DFT results

According to PBE, TaBiPb₂O₆ (space group No. 225) has a cell parameter a of 8.595 Å, a ρ of 9.419 g/cm^3 and a mean distance to the closest neighbouring atom of 2.233 Å.
At the LDA level, AlCdAgSc (space group No. 216) shows an atomic volume of 17.6 Å3/atom.